Computed values

- monoclinic Ta₂PtSe₇ in #12: r²SCAN+rVV10 volume 22.4 Å³ per atom